Simulation summary

* the gas-phase ligand exchange Ga(CH3)3 + Si(CH3)3(N(CH3)2) → Ga(N(CH3)2)(CH3)2 + Si(CH3)4: transition-state theory with Eckart tunneling on ωB97M-V//ωB97X-D3(BJ) (remark: not checked against measurements) log10 of the rate constant in cm³ molecule⁻¹ s⁻¹ (100 °C, high-pressure limit) -33.4, log10 of the rate constant in cm³ molecule⁻¹ s⁻¹ (200 °C, high-pressure limit) -30.0, log10 of the rate constant in cm³ molecule⁻¹ s⁻¹ (300 °C, high-pressure limit) -27.7, log10 of the rate constant in cm³ molecule⁻¹ s⁻¹ (400 °C, high-pressure limit) -26.1
* homogeneous gas reaction in which SiH₃F and BH₃ swap ligands to yield SiH₄ and BH₂F: transition-state theory with Eckart tunneling on PW6B95-D3(BJ)//ωB97X-D3(BJ) (remark: not checked against measurements) log10 of the rate constant in cm³ molecule⁻¹ s⁻¹ (100 °C, high-pressure limit) -18.1, log10 of the rate constant in cm³ molecule⁻¹ s⁻¹ (200 °C, high-pressure limit) -17.0, log10 of the rate constant in cm³ molecule⁻¹ s⁻¹ (300 °C, high-pressure limit) -16.2, log10 of the rate constant in cm³ molecule⁻¹ s⁻¹ (400 °C, high-pressure limit) -15.6